formula; case; method; remark; result
[Fe(H2O)6]³⁺ + C3H3NS ⇌ [Fe(C3H3NS)(H2O)5]³⁺ + H2O in water; ligand, in any protonation state: thiazole; ωB97M-V/SMD//B3LYP-D4 with 12 explicit outer waters; "this method missed its lab check; the method's mean absolute error on like measurements is 1.8 log units"; "binding constant expressed as log10 K at 25 °C 1.3; standard Gibbs free energy of reaction at 25 °C -7.2 kJ mol⁻¹"
solution equilibrium F^- + [Mo(H2O)6]^3+ <=> [MoF(H2O)5]^2+ + H2O with water as the solvent; -; ωB97M-V/C-PCM//B3LYP-D4 with no outer waters; the same calculation in ωB97M-V/SMD missed its lab check; binding constant expressed as log10 K at 25 °C 27.3
ligand substitution [Fe(H2O)6]³⁺ + S2O3²⁻ → [Fe(S2O3)(H2O)5]⁺ + H2O in water; ligand, in any protonation state: thiosulfate; PBE0-D3(BJ)/SMD//B3LYP-D4 with 12 explicit outer waters; "the same calculation in ωB97M-V/SMD missed its lab check; the method's mean absolute error on like measurements is 2.2 log units"; binding constant expressed as log10 K at 25 °C 5.5
[Cr(NH3)4(H2O)2]³⁺ + NH3 ⇌ [Cr(NH3)5(H2O)]³⁺ + H2O in water; -; ωB97M-V/SMD//B3LYP-D4 with 12 explicit outer waters; "this method missed its lab check; the method's mean absolute error on like measurements is 1.8 log units"; "binding constant expressed as log10 K at 25 °C 4.1; standard Gibbs free energy of reaction at 25 °C -23.5 kJ mol⁻¹"
formation of [ZrCl5(H2O)]⁻ from [ZrCl4(H2O)2] and Cl⁻ in water with release of H2O; -; ωB97M-V/C-PCM//B3LYP-D4 with no outer waters; the same calculation in ωB97M-V/SMD missed its lab check; binding constant expressed as log10 K at 25 °C 6.6
the aqueous equilibrium [Ni(H2O)6]²⁺ + C4H4O6²⁻ ⇌ [Ni(C4H4O6)(H2O)5] + H2O; ligand, in any protonation state: L-tartrate; LC-ωPBE-D3(BJ)/SMD//B3LYP-D4 with no outer waters; "the same calculation in ωB97M-V/SMD missed its lab check; the method's mean absolute error on like measurements is 8.8 log units"; binding constant expressed as log10 K at 25 °C 9.7
[Co(H2O)6]²⁺ + C2H6O7P2²⁻ = [Co(C2H6O7P2)(H2O)4] + 2 H2O (aqueous); ligand, in any protonation state: 1-hydroxyethane-1,1-diphosphonate; ωB97M-V/SMD//B3LYP-D4 with no outer waters; "this method missed its lab check; the method's mean absolute error on like measurements is 8.1 log units"; "binding constant expressed as log10 K at 25 °C 13.8; standard Gibbs free energy of reaction at 25 °C -79.0 kJ mol⁻¹"
[In(H2O)6]^3+ + CH2N5^- <=> [In(CH3N5)(OH)(H2O)4]^2+ + H2O (aqueous); ligand, in any protonation state: 5-aminotetrazolate; ωB97M-V/SMD//B3LYP-D4 with 12 explicit outer waters; "this method missed its lab check; the method's mean absolute error on like measurements is 1.8 log units"; "binding constant expressed as log10 K at 25 °C 5.3; standard Gibbs free energy of reaction at 25 °C -30.2 kJ mol⁻¹"
displacement of 5 H2O from aqueous [Bi(H2O)8]³⁺ by one C6H4O2²⁻ ion to form [Bi(C6H4O2)(H2O)3]⁺; ligand, in any protonation state: catecholate; ωB97M-V/SMD//B3LYP-D4 with 12 explicit outer waters; "this method missed its lab check; the method's mean absolute error on like measurements is 1.8 log units"; "binding constant expressed as log10 K at 25 °C 22.4; standard Gibbs free energy of reaction at 25 °C -127.7 kJ mol⁻¹"
the aqueous equilibrium [Ru(H2O)6]³⁺ + C3H6NO2⁻ ⇌ [Ru(C3H6NO2)(H2O)4]²⁺ + 2 H2O; ligand, in any protonation state: β-alaninate; ωB97M-V/C-PCM//B3LYP-D4 with no outer waters; the same calculation in ωB97M-V/SMD missed its lab check; binding constant expressed as log10 K at 25 °C 40.2
formation of [YF4(H2O)3]⁻ from [YF3(H2O)4] and F⁻ in water with release of H2O; -; PBE0-D3(BJ)/SMD//B3LYP-D4 with 12 explicit outer waters; "the same calculation in ωB97M-V/SMD missed its lab check; the method's mean absolute error on like measurements is 2.2 log units"; binding constant expressed as log10 K at 25 °C 1.4
solution equilibrium I^- + [Fe(H2O)6]^3+ <=> [FeI(H2O)5]^2+ + H2O with water as the solvent; -; LC-ωPBE-D3(BJ)/SMD//B3LYP-D4 with no outer waters; "the same calculation in ωB97M-V/SMD missed its lab check; the method's mean absolute error on like measurements is 8.8 log units"; binding constant expressed as log10 K at 25 °C 8.0
formation of [TiF6]²⁻ from [TiF5(H2O)]⁻ and F⁻ with loss of H2O in aqueous solution; -; r2SCAN-D4/SMD//B3LYP-D4 with 12 explicit outer waters; "the same calculation in ωB97M-V/SMD missed its lab check; the method's mean absolute error on like measurements is 1.9 log units"; binding constant expressed as log10 K at 25 °C 0.9
the aqueous equilibrium [Sc(H2O)7]³⁺ + C4H4O6²⁻ ⇌ [Sc(C4H4O6)(H2O)4]⁺ + 3 H2O; ligand, in any protonation state: L-tartrate; ωB97M-V/SMD//B3LYP-D4 with 12 explicit outer waters; "this method missed its lab check; the method's mean absolute error on like measurements is 1.8 log units"; "binding constant expressed as log10 K at 25 °C 7.3; standard Gibbs free energy of reaction at 25 °C -41.6 kJ mol⁻¹"
[FeF(H2O)5]⁺ + F⁻ ⇌ [FeF2(H2O)4] + H2O in water; -; r2SCAN-D4/SMD//B3LYP-D4 with no outer waters; "the same calculation in ωB97M-V/SMD missed its lab check; the method's mean absolute error on like measurements is 8.8 log units"; binding constant expressed as log10 K at 25 °C 14.0
the aqueous equilibrium [Zn(NH3)5]²⁺ + NH3 ⇌ [Zn(NH3)6]²⁺; -; LC-ωPBE-D3(BJ)/SMD//B3LYP-D4 with no outer waters; "the same calculation in ωB97M-V/SMD missed its lab check; the method's mean absolute error on like measurements is 8.8 log units"; binding constant expressed as log10 K at 25 °C -1.9